Relaxed structures from a DFT study of Gd in place of Hf paired with a vacancy of O at the 180° domain wall on (100) in polar orthorhombic (Pca21) HfO2

They can include metastable forms and reference structures, such as a clean host or a free molecule. Learned potentials proposed many of the starting structures, and made any amorphous part.

The defect with the wall at one place (GdHf63O127, charge +1), relaxed in r2SCAN+rVV10:
191
Lattice="5.0433 5.0175 0 -5.0433 5.0175 0 -0.0796 -0.0986 41.7542" pbc="T T T"
Hf 0.094 4.915 0.186
Hf 0.094 9.932 0.185
O -2.806 5.761 0.609
O 2.236 5.761 0.609
O -1.244 3.394 1.256
O -1.244 8.412 1.256
O 1.274 3.578 1.363
O 1.274 8.596 1.363
O -0.485 0.776 1.944
O -0.485 5.794 1.944
Hf -2.414 4.873 2.447
Hf 2.629 4.873 2.447
Hf 0.061 2.55 2.787
Hf 0.061 7.568 2.787
O -3.092 6.61 3.239
O 1.951 6.61 3.239
O -1.178 3.927 3.852
O 3.865 3.927 3.852
O -3.706 3.911 3.976
O 1.337 3.911 3.976
O -0.601 1.57 4.527
O -0.601 6.587 4.527
Hf -2.448 2.545 5.043
Hf -2.448 7.563 5.043
Hf 0.077 4.872 5.39
Hf 0.077 9.89 5.39
O -3.123 5.847 5.879
O 1.92 5.847 5.879
O -1.188 3.499 6.443
O -1.188 8.516 6.443
O 1.333 3.502 6.589
O 1.333 8.519 6.589
O -0.603 0.83 7.145
O -0.603 5.847 7.145
Hf -2.449 4.873 7.651
Hf 2.594 4.873 7.651
Hf 0.073 2.544 7.996
Hf 0.073 7.561 7.995
O -3.123 6.59 8.495
O 1.92 6.59 8.495
O -1.192 3.913 9.052
O 3.852 3.913 9.052
O -3.715 3.919 9.191
O 1.329 3.919 9.191
O -0.594 1.577 9.776
O -0.594 6.595 9.776
Hf -2.453 2.545 10.258
Hf -2.453 7.562 10.258
Hf 0.075 4.869 10.6
Hf 0.075 9.886 10.6
O -3.1 5.821 11.086
O 1.944 5.82 11.086
O -1.204 3.522 11.667
O -1.204 8.54 11.667
O 1.316 3.476 11.774
O 1.316 8.493 11.773
O -0.509 0.783 12.442
O -0.508 5.8 12.442
Hf -2.464 4.884 12.855
Hf 2.579 4.883 12.855
Hf 0.091 2.562 13.185
Hf 0.09 7.579 13.185
O -2.833 6.726 13.586
O 2.21 6.726 13.586
O -1.305 3.787 14.332
O 3.739 3.788 14.331
O -3.826 4.124 14.327
O 1.218 4.124 14.33
O 0.226 1.711 15.076
O 0.225 6.727 15.075
Hf 2.339 2.563 15.454
Hf 2.339 7.581 15.452
Hf -0.144 4.884 15.783
Hf 4.899 4.884 15.781
O -2.101 5.804 16.221
O 2.944 5.805 16.223
O 1.119 3.479 16.888
O 1.119 8.499 16.878
O -1.404 3.523 16.999
O -1.405 8.539 16.992
O 0.49 0.805 17.578
O 0.492 5.82 17.576
Hf -2.684 4.873 18.038
Hf 2.361 4.873 18.038
Hf -0.154 2.547 18.384
Hf -0.154 7.565 18.378
O -2.012 6.595 18.889
O 3.034 6.592 18.891
O -3.937 3.914 19.452
O 1.109 3.917 19.478
O -1.415 3.915 19.618
O 3.629 3.924 19.602
O 0.522 1.577 20.178
O 0.516 6.58 20.166
Hf 2.369 2.542 20.641
Hf 2.357 7.562 20.642
Hf -0.152 4.862 20.994
Hf 4.885 4.878 20.987
O -1.991 5.852 21.523
O 3.046 5.865 21.537
O 1.092 8.531 22.024
O 1.111 3.492 22.104
O -1.421 3.489 22.245
O -1.42 8.504 22.182
O 0.494 0.824 22.833
O 0.537 5.836 22.786
Hf -2.686 4.859 23.247
Hf 2.379 4.876 23.247
Hf -0.143 2.581 23.644
Hf -0.188 7.53 23.562
O -2.005 6.518 24.174
O 3.103 6.525 24.252
O -3.9 3.795 24.574
O 3.558 3.824 24.714
O 1.107 4.038 24.749
O -1.427 3.921 24.878
O 0.549 1.77 25.453
O 0.427 6.655 25.486
Hf 2.376 2.539 25.892
Hf 2.315 7.591 25.899
Gd 4.809 4.896 26.062
Hf -0.152 4.872 26.23
O -2.139 5.828 26.826
O 2.9 5.917 26.87
O 1.101 3.424 27.43
O 1.132 8.674 27.434
O -1.383 3.495 27.486
O -1.454 8.518 27.512
O 0.447 5.803 28.069
Hf 2.363 4.888 28.547
Hf -2.524 4.802 28.59
Hf -0.142 7.588 28.86
Hf -0.151 2.728 28.993
O -1.97 6.578 29.398
O 3.149 6.588 29.415
O -3.877 3.938 29.943
O 1.14 3.967 30.033
O -1.346 3.933 30.115
O 3.67 3.907 30.095
O 0.626 1.472 30.408
O 0.568 6.614 30.642
Hf -2.659 2.519 31.194
Hf 2.432 2.544 31.162
Hf -0.106 9.879 31.501
Hf -0.085 4.925 31.581
O 3.102 5.849 32.003
O -1.934 5.859 32.011
O 1.151 3.484 32.559
O 1.146 8.524 32.561
O -1.373 3.514 32.702
O -1.36 8.524 32.697
O 0.585 0.871 33.179
O 0.603 5.87 33.264
Hf -2.635 4.878 33.789
Hf 2.43 4.86 33.801
Hf -0.115 2.547 34.132
Hf -0.116 7.571 34.147
O -1.95 6.59 34.612
O 3.096 6.582 34.613
O -3.902 3.929 35.161
O 1.146 3.922 35.165
O -1.377 3.918 35.31
O 3.67 3.915 35.316
O 0.57 1.557 35.849
O 0.563 6.59 35.872
Hf 2.401 2.547 36.403
Hf -2.639 2.55 36.4
Hf -0.12 4.879 36.747
Hf -0.118 9.899 36.754
O -1.967 5.847 37.225
O 3.079 5.85 37.226
O 1.136 3.505 37.776
O 1.139 8.525 37.777
O -1.388 3.496 37.904
O -1.389 8.515 37.905
O 0.526 0.817 38.507
O 0.523 5.829 38.51
Hf -2.626 4.866 39.008
Hf 2.415 4.867 39.007
Hf -0.16 2.547 39.346
Hf -0.159 7.563 39.345
O -2.092 6.65 39.807
O 2.95 6.65 39.807
O -3.84 3.835 40.392
O 1.204 3.835 40.393
O -1.318 4.03 40.498
O 3.725 4.03 40.497
O 0.223 1.651 41.145
O 0.222 6.669 41.146
Hf -2.663 2.499 41.609
Hf 2.381 2.498 41.609

The defect with the wall at one place (GdHf63O127, charge +1), relaxed in r2SCAN+rVV10:
191
Lattice="5.0433 5.0175 0 -5.0433 5.0175 0 -0.0796 -0.0986 41.7542" pbc="T T T"
Hf -4.943 4.926 0.15
Hf 0.101 4.926 0.15
O -2.788 5.775 0.598
O 2.256 5.774 0.598
O -1.236 3.4 1.245
O -1.236 8.417 1.244
O 1.284 3.591 1.351
O 1.284 8.608 1.35
O -0.467 0.781 1.935
O -0.467 5.799 1.935
Hf -2.397 4.881 2.413
Hf 2.647 4.882 2.413
Hf 0.076 2.559 2.752
Hf 0.076 7.577 2.752
O -3.076 6.616 3.233
O 1.968 6.616 3.233
O -1.16 3.934 3.839
O 3.884 3.933 3.836
O -3.686 3.92 3.966
O 1.357 3.919 3.968
O -0.582 1.579 4.518
O -0.582 6.595 4.517
Hf -2.426 2.552 5.01
Hf -2.426 7.569 5.01
Hf 0.098 4.88 5.358
Hf 0.098 9.898 5.355
O -3.105 5.861 5.877
O 1.939 5.86 5.875
O -1.164 3.508 6.433
O -1.163 8.528 6.424
O 1.359 3.511 6.587
O 1.359 8.527 6.58
O -0.583 0.841 7.133
O -0.585 5.857 7.131
Hf -2.422 4.883 7.62
Hf 2.623 4.883 7.62
Hf 0.098 2.551 7.966
Hf 0.098 7.569 7.96
O -3.11 6.586 8.5
O 1.937 6.589 8.498
O -1.162 3.919 9.05
O 3.884 3.916 9.024
O -3.683 3.931 9.188
O 1.362 3.923 9.204
O -0.581 6.579 9.745
O -0.587 1.577 9.757
Hf -2.425 2.547 10.227
Hf -2.414 7.568 10.228
Hf -4.938 4.886 10.57
Hf 0.099 4.87 10.578
O -3.106 5.875 11.131
O 1.929 5.862 11.117
O -1.144 8.54 11.604
O -1.162 3.5 11.686
O 1.369 3.495 11.831
O 1.367 8.512 11.769
O -0.55 0.833 12.417
O -0.593 5.846 12.369
Hf -2.431 4.882 12.833
Hf 2.634 4.865 12.833
Hf 0.136 7.535 13.146
Hf 0.091 2.587 13.229
O -3.158 6.529 13.841
O 1.951 6.523 13.762
O -1.195 8.817 14.158
O -3.61 3.829 14.3
O -1.158 4.043 14.334
O 1.375 3.926 14.464
O -0.602 1.775 15.039
O -0.481 6.66 15.072
Hf -2.428 2.544 15.477
Hf -2.366 7.596 15.484
Gd -4.86 4.902 15.647
Hf 0.101 4.877 15.816
O 2.086 5.832 16.41
O -2.951 5.922 16.457
O -1.153 3.43 17.017
O -1.183 8.678 17.02
O 1.331 3.499 17.071
O 1.403 8.523 17.097
O -0.496 5.809 17.657
Hf -2.413 4.893 18.133
Hf 2.473 4.806 18.173
Hf 0.093 7.594 18.445
Hf 0.1 2.733 18.579
O -3.196 6.596 18.999
O 1.928 6.587 18.979
O 3.827 3.946 19.529
O -1.191 3.974 19.619
O -3.72 3.914 19.677
O 1.294 3.941 19.696
O -0.666 1.483 20.008
O -0.61 6.622 20.236
Hf -2.482 2.55 20.746
Hf -2.435 7.543 20.777
Hf 0.06 9.882 21.088
Hf 0.038 4.928 21.167
O -3.136 5.845 21.582
O 1.897 5.856 21.59
O -1.199 3.487 22.145
O -1.195 8.527 22.146
O 1.323 3.512 22.273
O 1.311 8.524 22.271
O -0.612 0.86 22.79
O -0.628 5.858 22.875
Hf -2.474 4.862 23.384
Hf 2.588 4.877 23.371
Hf 0.072 2.552 23.714
Hf 0.073 7.577 23.73
O -3.106 6.615 24.169
O 1.942 6.623 24.169
O 3.844 3.912 24.747
O -1.204 3.905 24.752
O -3.73 3.942 24.864
O 1.317 3.944 24.857
O -0.51 1.61 25.505
O -0.506 6.641 25.526
Hf -2.459 2.538 25.978
Hf -2.462 7.558 25.975
Hf -4.942 4.863 26.312
Hf 0.104 4.862 26.305
O -2.831 5.713 26.669
O 2.216 5.711 26.669
O 1.223 3.301 27.414
O -1.295 3.636 27.41
O 1.225 8.32 27.417
O -1.297 8.655 27.411
O 0.228 0.703 28.158
O 0.231 5.717 28.158
Hf -2.682 4.864 28.573
Hf 2.359 4.865 28.574
Hf -0.132 2.545 28.906
Hf -0.133 7.56 28.904
O -2.088 6.647 29.297
O 2.956 6.648 29.298
O -3.909 3.954 29.971
O 1.134 3.953 29.972
O -1.389 3.905 30.076
O 3.654 3.905 30.075
O 0.509 1.607 30.655
O 0.508 6.624 30.655
Hf -2.665 2.56 31.16
Hf 2.379 2.56 31.16
Hf -0.136 4.884 31.503
Hf 4.907 4.883 31.502
O -1.994 5.849 31.963
O 3.048 5.849 31.962
O 1.127 3.507 32.554
O 1.127 8.525 32.554
O -1.395 3.515 32.691
O -1.394 8.533 32.691
O 0.539 0.839 33.244
O 0.539 5.857 33.244
Hf -2.656 4.883 33.764
Hf 2.387 4.883 33.764
Hf -0.134 2.554 34.108
Hf -0.134 7.571 34.108
O -1.979 6.599 34.594
O 3.064 6.599 34.594
O -3.913 3.927 35.156
O 1.13 3.927 35.156
O -1.391 3.928 35.301
O 3.652 3.928 35.301
O 0.545 1.579 35.86
O 0.545 6.597 35.86
Hf -2.653 2.556 36.369
Hf 2.39 2.556 36.369
Hf -0.128 4.883 36.716
Hf 4.915 4.883 36.716
O -1.975 5.856 37.212
O 3.069 5.856 37.212
O 1.133 3.516 37.767
O 1.133 8.533 37.767
O -1.394 3.501 37.893
O -1.394 8.518 37.892
O 0.52 0.818 38.5
O 0.52 5.836 38.5
Hf -2.63 4.877 38.973
Hf 2.413 4.877 38.973
Hf -0.156 2.554 39.312
Hf -0.156 7.572 39.312
O -2.086 6.654 39.796
O 2.957 6.654 39.796
O -3.838 3.846 40.381
O 1.205 3.846 40.381
O -1.319 4.035 40.487
O 3.725 4.035 40.486
O 0.235 1.663 41.133
O 0.236 6.68 41.133
Hf -2.654 2.511 41.574
Hf 2.389 2.511 41.575

The defect with the wall at one place (GdHf63O127, charge +1), relaxed in r2SCAN+rVV10:
191
Lattice="5.0433 5.0175 0 -5.0433 5.0175 0 -0.0796 -0.0986 41.7542" pbc="T T T"
Hf 0.087 4.916 0.169
Hf 0.087 9.933 0.17
O -2.808 5.762 0.605
O 2.235 5.762 0.604
O -1.252 3.392 1.252
O -1.252 8.409 1.252
O 1.267 3.579 1.358
O 1.267 8.596 1.358
O -0.488 0.773 1.941
O -0.488 5.79 1.941
Hf -2.419 4.872 2.431
Hf 2.625 4.872 2.431
Hf 0.055 2.55 2.771
Hf 0.055 7.567 2.771
O -3.097 6.608 3.236
O 1.946 6.608 3.236
O -1.184 3.925 3.846
O 3.859 3.925 3.846
O -3.712 3.91 3.971
O 1.332 3.91 3.972
O -0.606 1.569 4.524
O -0.606 6.587 4.524
Hf -2.454 2.543 5.027
Hf -2.453 7.56 5.027
Hf 0.071 4.87 5.374
Hf 0.07 9.887 5.374
O -3.13 5.846 5.876
O 1.914 5.846 5.876
O -1.194 3.498 6.438
O -1.194 8.515 6.438
O 1.327 3.499 6.584
O 1.327 8.516 6.583
O -0.609 0.827 7.143
O -0.609 5.844 7.142
Hf -2.455 4.872 7.635
Hf 2.588 4.872 7.635
Hf 0.066 2.543 7.98
Hf 0.066 7.56 7.979
O -3.13 6.587 8.492
O 1.912 6.587 8.492
O -1.199 3.91 9.048
O 3.845 3.91 9.047
O -3.721 3.919 9.184
O 1.323 3.917 9.187
O -0.6 1.576 9.774
O -0.601 6.593 9.773
Hf -2.46 2.541 10.242
Hf -2.459 7.559 10.241
Hf 0.068 4.866 10.584
Hf 0.067 9.882 10.583
O -3.11 5.819 11.083
O 1.939 5.817 11.081
O -1.21 3.518 11.665
O -1.212 8.54 11.662
O 1.309 3.474 11.772
O 1.307 8.487 11.764
O -0.517 0.783 12.442
O -0.514 5.795 12.435
Hf -2.47 4.881 12.836
Hf 2.571 4.883 12.841
Hf 0.087 2.558 13.172
Hf 0.076 7.578 13.17
O -2.83 6.726 13.577
O 2.197 6.721 13.583
O -1.31 3.781 14.332
O 3.734 3.797 14.324
O -3.834 4.125 14.308
O 1.214 4.122 14.338
O 0.238 1.717 15.082
O 0.206 6.713 15.067
Hf 2.331 2.56 15.439
Hf 2.325 7.587 15.433
Hf -0.154 4.872 15.773
Hf 4.894 4.889 15.768
O -2.113 5.797 16.217
O 2.942 5.824 16.233
O 1.096 8.506 16.832
O 1.119 3.47 16.915
O -1.415 8.527 16.95
O -1.415 3.509 17.012
O 0.45 0.797 17.631
O 0.491 5.809 17.581
Hf -2.696 4.857 18.02
Hf 2.369 4.879 18.016
Hf -0.19 7.538 18.332
Hf -0.148 2.585 18.417
O -2.032 6.536 18.915
O 3.076 6.544 18.998
O -3.899 3.802 19.356
O 3.557 3.83 19.482
O 1.111 4.044 19.531
O -1.427 3.927 19.646
O 0.534 1.78 20.231
O 0.412 6.665 20.259
Hf 2.372 2.544 20.658
Hf 2.311 7.596 20.668
Gd 4.81 4.897 20.835
Hf -0.15 4.875 21
O -2.148 5.829 21.589
O 2.889 5.914 21.628
O 1.103 3.425 22.203
O 1.133 8.673 22.206
O -1.382 3.498 22.254
O -1.454 8.521 22.281
O 0.443 5.804 22.84
Hf 2.363 4.89 23.314
Hf -2.523 4.805 23.357
Hf -0.142 7.591 23.629
Hf -0.149 2.731 23.761
O -1.97 6.581 24.165
O 3.151 6.59 24.179
O -3.874 3.943 24.712
O 1.143 3.971 24.802
O -1.344 3.935 24.884
O 3.672 3.908 24.864
O 0.627 1.476 25.177
O 0.572 6.617 25.41
Hf 2.434 2.546 25.931
Hf 2.387 7.539 25.962
Hf -0.082 4.927 26.349
Hf -0.102 9.881 26.269
O -1.93 5.863 26.78
O 3.106 5.852 26.772
O 1.154 3.486 27.328
O 1.149 8.526 27.329
O -1.37 3.518 27.472
O -1.357 8.528 27.467
O 0.592 0.874 27.944
O 0.61 5.873 28.03
Hf -2.631 4.88 28.558
Hf 2.433 4.863 28.57
Hf -0.109 2.549 28.899
Hf -0.109 7.572 28.915
O -1.941 6.589 29.383
O 3.106 6.58 29.384
O -3.898 3.931 29.929
O 1.15 3.924 29.933
O -1.373 3.914 30.085
O 3.674 3.912 30.091
O 0.583 1.556 30.608
O 0.576 6.588 30.631
Hf -2.631 2.549 31.172
Hf 2.408 2.546 31.175
Hf -0.115 4.882 31.513
Hf -0.113 9.902 31.519
O -1.953 5.853 31.996
O 3.093 5.856 31.997
O 1.142 3.503 32.542
O 1.144 8.523 32.543
O -1.377 3.509 32.7
O -1.378 8.527 32.701
O 0.57 0.846 33.238
O 0.567 5.858 33.242
Hf -2.638 4.874 33.783
Hf 2.403 4.875 33.782
Hf -0.124 2.545 34.125
Hf -0.124 7.56 34.124
O -1.962 6.589 34.608
O 3.081 6.589 34.608
O -3.907 3.918 35.156
O 1.136 3.918 35.157
O -1.384 3.918 35.31
O 3.659 3.917 35.31
O 0.555 1.566 35.863
O 0.555 6.584 35.864
Hf -2.65 2.548 36.388
Hf 2.394 2.548 36.388
Hf -0.128 4.877 36.735
Hf 4.915 4.877 36.734
O -1.974 5.848 37.222
O 3.069 5.848 37.222
O 1.13 3.507 37.773
O 1.13 8.525 37.772
O -1.397 3.495 37.902
O -1.397 8.512 37.902
O 0.516 0.812 38.507
O 0.516 5.829 38.508
Hf -2.636 4.867 38.992
Hf 2.408 4.867 38.992
Hf -0.165 2.545 39.331
Hf -0.165 7.563 39.331
O -2.097 6.647 39.804
O 2.946 6.647 39.804
O -3.848 3.836 40.388
O 1.196 3.836 40.388
O -1.328 4.028 40.494
O 3.716 4.028 40.494
O 0.22 1.652 41.142
O 0.22 6.67 41.142
Hf -2.669 2.499 41.593
Hf 2.374 2.499 41.593

The defect with the wall at one place (GdHf63O127, charge +1), relaxed in r2SCAN+rVV10:
191
Lattice="5.0433 5.0175 0 -5.0433 5.0175 0 -0.0796 -0.0986 41.7542" pbc="T T T"
Hf 0.089 4.917 0.17
Hf 0.089 9.934 0.17
O -2.807 5.763 0.605
O 2.237 5.763 0.605
O -1.25 3.393 1.252
O -1.25 8.411 1.252
O 1.269 3.58 1.359
O 1.269 8.598 1.359
O -0.486 0.774 1.941
O -0.487 5.792 1.941
Hf -2.416 4.874 2.432
Hf 2.627 4.874 2.432
Hf 0.057 2.551 2.771
Hf 0.057 7.569 2.771
O -3.096 6.609 3.236
O 1.947 6.609 3.236
O -1.182 3.927 3.846
O 3.861 3.926 3.846
O -3.709 3.911 3.973
O 1.334 3.911 3.973
O -0.606 1.571 4.523
O -0.606 6.588 4.523
Hf -2.451 2.545 5.028
Hf -2.451 7.562 5.028
Hf 0.072 4.872 5.374
Hf 0.072 9.89 5.374
O -3.13 5.851 5.878
O 1.913 5.851 5.878
O -1.192 3.5 6.437
O -1.192 8.518 6.437
O 1.329 3.503 6.588
O 1.33 8.52 6.587
O -0.613 0.832 7.137
O -0.612 5.849 7.137
Hf -2.453 4.875 7.637
Hf 2.59 4.875 7.637
Hf 0.065 2.545 7.98
Hf 0.065 7.562 7.979
O -3.137 6.584 8.497
O 1.905 6.583 8.498
O -1.197 3.913 9.047
O 3.846 3.913 9.046
O -3.719 3.918 9.195
O 1.325 3.916 9.199
O -0.615 1.569 9.755
O -0.615 6.586 9.755
Hf -2.46 2.541 10.244
Hf -2.46 7.558 10.243
Hf 0.064 4.872 10.589
Hf 0.063 9.888 10.585
O -3.138 5.846 11.108
O 1.91 5.845 11.109
O -1.201 3.505 11.66
O -1.202 8.524 11.658
O 1.32 3.498 11.804
O 1.317 8.509 11.796
O -0.607 0.821 12.388
O -0.604 5.839 12.387
Hf -2.464 4.872 12.848
Hf 2.583 4.871 12.852
Hf 0.066 2.545 13.193
Hf 0.061 7.568 13.192
O -3.106 6.615 13.691
O 1.924 6.607 13.7
O -1.212 3.894 14.279
O 3.831 3.889 14.274
O -3.742 3.95 14.369
O 1.309 3.936 14.396
O -0.511 1.621 15.055
O -0.534 6.615 15.059
Hf -2.475 2.536 15.438
Hf -2.479 7.542 15.452
Hf 0.083 4.845 15.783
Hf 0.076 9.873 15.789
O -2.881 5.707 16.198
O 2.212 5.717 16.201
O 1.196 8.293 16.892
O -1.313 8.632 16.912
O 1.218 3.29 16.978
O -1.313 3.618 16.952
O 0.186 0.684 17.743
O 0.224 5.68 17.699
Hf -2.707 4.822 18.037
Hf 2.336 4.859 18.049
Hf -0.172 7.523 18.346
Hf -0.143 2.558 18.424
O -2.134 6.559 18.867
O 2.963 6.59 18.942
O -3.891 3.819 19.386
O 3.565 3.802 19.48
O -1.413 3.909 19.643
O 1.129 4.051 19.567
O 0.486 1.802 20.261
O 0.375 6.683 20.279
Hf 2.359 2.539 20.658
Hf 2.308 7.601 20.676
Gd 4.808 4.887 20.834
Hf -0.153 4.872 21.003
O -2.17 5.815 21.576
O 2.863 5.897 21.605
O 1.103 3.421 22.214
O 1.128 8.668 22.214
O -1.386 3.495 22.254
O -1.458 8.518 22.279
O 0.43 5.797 22.846
Hf 2.357 4.886 23.311
Hf -2.527 4.803 23.358
Hf -0.147 7.589 23.63
Hf -0.15 2.73 23.763
O -1.979 6.581 24.161
O 3.147 6.588 24.169
O -3.877 3.943 24.714
O 1.141 3.972 24.805
O -1.347 3.933 24.884
O 3.669 3.906 24.864
O 0.621 1.477 25.182
O 0.567 6.617 25.411
Hf 2.43 2.546 25.931
Hf 2.384 7.537 25.961
Hf -0.084 4.926 26.35
Hf -0.105 9.879 26.269
O -1.933 5.862 26.779
O 3.102 5.851 26.769
O 1.152 3.484 27.329
O 1.148 8.524 27.329
O -1.372 3.517 27.472
O -1.359 8.527 27.468
O 0.589 0.871 27.946
O 0.608 5.871 28.03
Hf -2.633 4.879 28.558
Hf 2.432 4.862 28.57
Hf -0.11 2.547 28.899
Hf -0.111 7.571 28.915
O -1.943 6.588 29.383
O 3.104 6.58 29.383
O -3.899 3.93 29.929
O 1.149 3.924 29.933
O -1.373 3.914 30.085
O 3.673 3.912 30.091
O 0.582 1.556 30.608
O 0.575 6.588 30.631
Hf -2.632 2.549 31.172
Hf 2.408 2.545 31.175
Hf -0.115 4.881 31.513
Hf -0.113 9.901 31.52
O -1.953 5.852 31.996
O 3.093 5.856 31.996
O 1.142 3.503 32.543
O 1.144 8.523 32.544
O -1.377 3.509 32.7
O -1.378 8.527 32.701
O 0.57 0.845 33.239
O 0.567 5.858 33.242
Hf -2.638 4.874 33.783
Hf 2.403 4.875 33.782
Hf -0.124 2.545 34.125
Hf -0.123 7.56 34.124
O -1.962 6.589 34.608
O 3.081 6.589 34.608
O -3.907 3.918 35.156
O 1.137 3.918 35.157
O -1.384 3.918 35.31
O 3.659 3.918 35.31
O 0.556 1.566 35.863
O 0.556 6.584 35.864
Hf -2.649 2.549 36.388
Hf 2.395 2.549 36.388
Hf -0.126 4.878 36.735
Hf 4.917 4.877 36.735
O -1.972 5.848 37.222
O 3.071 5.848 37.222
O 1.131 3.508 37.773
O 1.131 8.525 37.773
O -1.395 3.495 37.902
O -1.395 8.513 37.902
O 0.518 0.812 38.507
O 0.518 5.83 38.508
Hf -2.634 4.868 38.993
Hf 2.409 4.868 38.993
Hf -0.164 2.546 39.331
Hf -0.164 7.563 39.331
O -2.095 6.648 39.804
O 2.948 6.648 39.804
O -3.846 3.837 40.388
O 1.198 3.837 40.388
O -1.326 4.029 40.494
O 3.718 4.029 40.494
O 0.222 1.653 41.142
O 0.222 6.671 41.142
Hf -2.667 2.501 41.594
Hf 2.376 2.501 41.594

The defect with the wall at one place (GdHf63O127, charge +1), relaxed in r2SCAN+rVV10:
191
Lattice="5.0433 5.0175 0 -5.0433 5.0175 0 -0.0796 -0.0986 41.7542" pbc="T T T"
Hf -4.949 4.93 0.169
Hf 0.094 4.93 0.169
O -2.806 5.774 0.604
O 2.237 5.774 0.604
O -1.25 3.405 1.251
O -1.25 8.422 1.251
O 1.269 3.592 1.359
O 1.269 8.609 1.359
O -0.489 0.785 1.939
O -0.489 5.803 1.939
Hf -2.42 4.885 2.431
Hf 2.623 4.885 2.431
Hf 0.051 2.563 2.77
Hf 0.051 7.58 2.77
O -3.104 6.619 3.236
O 1.94 6.619 3.236
O -1.191 3.936 3.846
O 3.852 3.936 3.846
O -3.719 3.921 3.975
O 1.325 3.921 3.975
O -0.618 1.58 4.521
O -0.618 6.598 4.521
Hf -2.464 2.553 5.028
Hf -2.464 7.571 5.028
Hf 0.057 4.882 5.375
Hf 0.057 9.899 5.375
O -3.148 5.862 5.88
O 1.895 5.862 5.879
O -1.211 3.51 6.438
O -1.21 8.528 6.437
O 1.311 3.513 6.593
O 1.311 8.531 6.592
O -0.636 0.842 7.135
O -0.636 5.859 7.135
Hf -2.475 4.885 7.639
Hf 2.568 4.885 7.639
Hf 0.04 2.554 7.981
Hf 0.04 7.571 7.98
O -3.169 6.587 8.502
O 1.875 6.588 8.502
O -1.225 3.92 9.048
O 3.819 3.92 9.046
O -3.746 3.922 9.207
O 1.297 3.922 9.208
O -0.654 1.574 9.749
O -0.654 6.59 9.748
Hf -2.491 2.547 10.249
Hf 2.552 2.547 10.248
Hf 0.026 4.88 10.589
Hf 0.026 9.898 10.588
O -3.186 5.864 11.121
O 1.857 5.863 11.12
O -1.239 3.513 11.662
O -1.239 8.533 11.654
O 1.281 3.508 11.826
O 1.282 8.526 11.821
O -0.669 0.843 12.367
O -0.671 5.859 12.363
Hf -2.506 4.883 12.857
Hf 2.539 4.883 12.858
Hf 0.012 2.551 13.202
Hf 0.011 7.568 13.196
O -3.204 6.581 13.74
O 1.844 6.586 13.735
O -1.255 3.912 14.279
O 3.792 3.909 14.259
O -3.777 3.93 14.432
O 1.267 3.923 14.441
O -0.685 1.571 14.996
O -0.681 6.575 14.98
Hf -2.525 2.543 15.463
Hf 2.529 2.545 15.466
Hf -0.003 4.87 15.816
Hf 0.005 9.899 15.809
O -3.218 5.874 16.375
O 1.829 5.856 16.352
O -1.252 8.546 16.843
O -1.27 3.504 16.902
O 1.251 8.498 17.013
O 1.264 3.483 17.055
O -0.698 5.855 17.616
O -0.668 0.822 17.685
Hf -2.545 4.864 18.078
Hf 2.518 4.86 18.066
Hf 0.018 7.549 18.396
Hf -0.017 2.584 18.457
O 1.808 6.533 19.004
O -3.264 6.495 19.107
O 3.705 3.753 19.407
O -1.261 4.019 19.508
O -3.75 3.856 19.557
O 1.28 3.915 19.622
O -0.59 1.875 20.353
O -0.686 6.626 20.419
Hf 2.48 2.528 20.732
Hf -2.496 2.587 20.694
Gd -0.058 9.896 20.923
Hf 0.141 4.91 20.997
O 2.288 5.704 21.416
O -3.31 5.969 21.918
O 1.193 3.399 22.209
O -1.292 3.804 22.166
O 1.272 8.34 22.248
O -1.355 8.641 22.318
O 0.335 5.731 22.94
Hf 2.349 4.905 23.324
Hf -2.57 4.839 23.383
Hf -0.068 2.732 23.692
Hf -0.084 7.568 23.65
O 3.273 6.592 23.941
O -1.906 6.585 24.174
O -3.836 3.967 24.725
O 1.2 3.967 24.792
O -1.286 3.881 24.891
O 3.723 3.905 24.894
O 0.664 1.512 25.183
O 0.705 6.602 25.393
Hf 2.479 2.558 25.925
Hf -2.587 2.564 25.964
Hf -0.035 4.927 26.323
Hf -0.055 9.909 26.26
O 3.168 5.885 26.726
O -1.869 5.875 26.772
O 1.202 3.507 27.318
O 1.213 8.536 27.31
O -1.317 3.539 27.485
O -1.307 8.559 27.479
O 0.648 0.887 27.947
O 0.658 5.889 28.012
Hf -2.579 4.898 28.557
Hf 2.475 4.881 28.56
Hf -0.057 2.563 28.895
Hf -0.063 7.583 28.905
O -1.891 6.604 29.381
O 3.154 6.595 29.37
O -3.852 3.943 29.917
O 1.199 3.941 29.923
O -1.326 3.927 30.087
O 3.718 3.927 30.091
O 0.629 1.572 30.606
O 0.622 6.6 30.623
Hf -2.59 2.565 31.166
Hf 2.452 2.565 31.172
Hf -0.075 4.899 31.51
Hf -0.074 9.918 31.512
O -1.911 5.871 31.994
O 3.133 5.873 31.992
O 1.179 3.52 32.536
O 1.182 8.539 32.535
O -1.341 3.526 32.699
O -1.341 8.545 32.7
O 0.606 0.862 33.236
O 0.604 5.876 33.239
Hf -2.605 4.889 33.779
Hf 2.437 4.89 33.779
Hf -0.093 2.559 34.121
Hf -0.093 7.575 34.121
O -1.931 6.604 34.607
O 3.112 6.604 34.607
O -3.879 3.933 35.151
O 1.165 3.933 35.152
O -1.357 3.932 35.308
O 3.686 3.932 35.309
O 0.581 1.58 35.861
O 0.581 6.598 35.862
Hf -2.625 2.564 36.385
Hf 2.418 2.564 36.385
Hf -0.106 4.893 36.733
Hf -0.106 9.911 36.732
O -1.952 5.863 37.221
O 3.091 5.863 37.221
O 1.149 3.522 37.769
O 1.149 8.54 37.769
O -1.378 3.51 37.9
O -1.378 8.528 37.9
O 0.533 0.827 38.507
O 0.534 5.845 38.507
Hf -2.62 4.881 38.991
Hf 2.423 4.881 38.991
Hf -0.152 2.559 39.329
Hf -0.152 7.577 39.329
O -2.085 6.662 39.804
O 2.959 6.662 39.804
O -3.837 3.85 40.386
O 1.206 3.85 40.386
O -1.317 4.042 40.493
O 3.726 4.042 40.493
O 0.23 1.667 41.141
O 0.23 6.685 41.141
Hf -2.664 2.512 41.592
Hf 2.379 2.512 41.592
